Simulation summary

rhombohedral yttrium bromide in R3̄, no. 148
functional: r²SCAN+D3(BJ)
m_h* (harmonic average over directions): 1.155 m_0

tetragonal NiRb₂Br₅ in I4mm, no. 107
functional: r²SCAN+rVV10
m_h* (harmonic average over directions): 1.631 m_0
maximum spin magnetic moment on a single atom: 0.916 μ_B

tetragonal CuNaC₂ in P4/mmm, no. 123
functional: PBEsol+D3(BJ)
m_h* (harmonic average over directions): 1.676 m_0

VAlO3 in P21/m
functional: r2SCAN
remark: not the ground state; doubtful
m_h* (harmonic average over directions): 2.899 m_0

monoclinic Al₆AsSb₅ in C2, no. 5
functional: TPSS
m_h* (harmonic average over directions): 0.228 m_0

trigonal SnAgFrCl₆ in P312, no. 149
functional: r2SCAN
remark: doubtful
m_h* (harmonic average over directions): 6.781 m_0

cubic SnCo₄Mn₄Ti₄Ge₃ in P4̄3m, no. 215
functional: r2SCAN
remark: doubtful: the gap is so narrow that the bands may be inverted
m_h* (harmonic average over directions): 0.415 m_0

monoclinic HgKS in C2/m, no. 12
functional: r2SCAN
m_h* (harmonic average over directions): 1.561 m_0

RbKZn2P2 in P-3m1
functional: LDA
m_h* (harmonic average over directions): 0.170 m_0

cubic Bi₃Sr₄LiO₁₂ in Im3̄m, no. 229
functional: PBEsol
remark: doubtful
m_h* (harmonic average over directions): 1.134 m_0

orthorhombic Pb₂MgS₃ in Immm, no. 71
functional: r2SCAN
remark: doubtful
m_h* (harmonic average over directions): 0.414 m_0

tetragonal TlLi₂ICl₂ in I4̄2m, no. 121
functional: HSE06
m_h* (harmonic average over directions): 1.144 m_0
enthalpy of mixing ΔH_mix from the P4̄m2 end members Li₂TlI₃ and Li₂TlCl₃: -3.050 meV/atom

triclinic Au₂SnF₈ in P1̄, no. 2, two-dimensional (2D) nanosheet, 2-layer slab
functional: rVV10
remark: doubtful
m_h* (harmonic average over directions): 5.625 m_0

trigonal GaBiTeO₆ in P312, no. 149
functional: r2SCAN
m_h* (harmonic average over directions): 0.616 m_0

monoclinic Sc₄Te₃Se₃ in C2, no. 5
functional: r2SCAN
m_h* (harmonic average over directions): 0.280 m_0
enthalpy of mixing ΔH_mix from the R3̄c end members Sc₂Te₃ and Sc₂Se₃: 37.46 meV/atom

rhombohedral HfZnN₂ in R3̄m, no. 166
functional: GLLB-SC
m_h* (harmonic average over directions): 0.575 m_0

CsClF2 in C2/m
functional: TASK
remark: doubtful
m_h* (harmonic average over directions): 6.723 m_0

triclinic ZrSe₂I₂ in P1̄, no. 2
functional: r²SCAN+D3(BJ)
m_h* (harmonic average over directions): 1.068 m_0

monoclinic ScLu₃C₂F₄ in Cm, no. 8
functional: r2SCAN
remark: doubtful
m_h* (harmonic average over directions): 1.014 m_0

monoclinic Si₃Ge₂Sn in Cm, no. 8
functional: BLYP
m_h* (harmonic average over directions): 0.124 m_0

tetragonal KRb₄I₅ in I4/mmm, no. 139
functional: PBEsol
m_h* (harmonic average over directions): 1.096 m_0
arithmetic mean of the Voigt and Reuss shear moduli: 5.41 GPa
modulus of elasticity (Hill average): 13.98 GPa
elastic modulus C11: 18.19 GPa
elastic modulus C12: 12.46 GPa

monoclinic Cd₆Te₅Se in Cm, no. 8
functional: PBEsol
m_h* (harmonic average over directions): 0.159 m_0

monoclinic LaNa₂SbTe₂S₂ in P2/m, no. 10
functional: TASK
remark: doubtful
m_h* (harmonic average over directions): 0.534 m_0

GeBiSbTe4 in P21/m
functional: r²SCAN+rVV10
m_h* (harmonic average over directions): 0.126 m_0
enthalpy of mixing ΔH_mix from the R3̄m end members GeBi₂Te₄ and GeSb₂Te₄: 0.068 meV/atom

tetragonal SrTe₃ in P4̄2₁m, no. 113
functional: LDA
m_h* (harmonic average over directions): 0.681 m_0

orthorhombic SnZrTe₄ in Cmc2₁, no. 36
functional: r²SCAN+rVV10
m_h* (harmonic average over directions): 0.412 m_0

monoclinic SnGeSTe in Pm, no. 6, two-dimensional (2D) nanosheet, 2-layer slab
functional: r²SCAN+rVV10
m_h* (harmonic average over directions): 0.212 m_0

monoclinic Sr₅N₂Se₂ in C2/m, no. 12
functional: PBEsol
m_h* (harmonic average over directions): 1.460 m_0
arithmetic mean of the Voigt and Reuss shear moduli: 22.88 GPa
modulus of elasticity (Hill average): 59.24 GPa
Voigt-Reuss-Hill Poisson ratio ν_VRH: 0.294
polycrystalline P-wave velocity: 4.178 km s⁻¹

Al6PAs5 in R3
functional: PBEsol
m_h* (harmonic average over directions): 0.314 m_0

monoclinic PtZrSSe₃ in Pm, no. 6, two-dimensional (2D) nanosheet, 2-layer slab
functional: r²SCAN+D3(BJ)-ATM
remark: doubtful
m_h* (harmonic average over directions): 0.575 m_0

GeO in Pca21, sheet, 2 layers
functional: rVV10
m_h* (harmonic average over directions): 2.320 m_0

monoclinic Ga₂BP₃ in Cm, no. 8
functional: LDA
m_h* (harmonic average over directions): 0.246 m_0